Calculated properties

| compound | space group | functional | result |
|---|---|---|---|
| Bi1 Cl6 Lu1 | C2 | r2SCAN+rVV10 shifted to the HSE06 gap | refractive index at long wavelengths 1.92; electronic permittivity 3.68; refractive index at 589 nm 1.97; birefringence at long wavelengths 0.062; birefringence at 589 nm 0.069; Abbe number 24 |
| H1 I3 Zr1 | Ima2 | r2SCAN+rVV10 shifted to the HSE06 gap | refractive index at long wavelengths 2.05; electronic permittivity 4.21; refractive index at 589 nm 2.21; birefringence at long wavelengths 0.219; birefringence at 589 nm 0.340; onset of direct absorption at 1 per μm 2.84 eV |
| C12H14N2O | P21 | r2SCAN+rVV10 shifted to the HSE06 gap | refractive index at long wavelengths 1.70; electronic permittivity 2.89; refractive index at 589 nm 1.73; birefringence at long wavelengths 0.135; birefringence at 589 nm 0.149; Abbe number 31 |
| Cs3Au2Br | P4/mmm | r2SCAN shifted to the HSE06 gap | refractive index at long wavelengths 2.17; electronic permittivity 4.72; refractive index at 589 nm 2.40; birefringence at long wavelengths 0.036; birefringence at 589 nm 0.103; onset of direct absorption at 1 per μm 2.60 eV |
| As1 Ce1 Cl2 Cs2 S3 | Pnma | r2SCAN+rVV10 shifted to the HSE06 gap | refractive index at long wavelengths 1.94; electronic permittivity 3.77; refractive index at 589 nm 1.99; birefringence at long wavelengths 0.090; birefringence at 589 nm 0.107; Abbe number 26 |
| Fe1 K1 Lu1 O3 | Cmcm | r2SCAN+U shifted to the HSE06 gap | refractive index at long wavelengths 1.85; electronic permittivity 3.44; refractive index at 589 nm 1.91; birefringence at long wavelengths 0.089; birefringence at 589 nm 0.087; onset of direct absorption at 1 per μm 3.21 eV |
| Hg1 Lu1 Rb1 S3 | Cmcm | r2SCAN+rVV10 shifted to the HSE06 gap | refractive index at long wavelengths 2.29; electronic permittivity 5.26; refractive index at 589 nm 2.41; birefringence at long wavelengths 0.231; birefringence at 589 nm 0.283; Abbe number 13 |
| F6 Na2 Sb1 | P42/mnm | r2SCAN shifted to the HSE06 gap | refractive index at long wavelengths 1.59; electronic permittivity 2.53; refractive index at 589 nm 1.24; birefringence at long wavelengths 0.038; birefringence at 589 nm 0.163; onset of direct absorption at 1 per μm 1.60 eV |